Computed values

compound; space group; theory; mean distance from Bi to its 5 nearest neighbours [Å]
BiSbS2Br2; P-1; r2SCAN+D3(BJ); 2.821
SbBiTeSe₂; Cm, No. 8; r2SCAN+D3(BJ); 2.963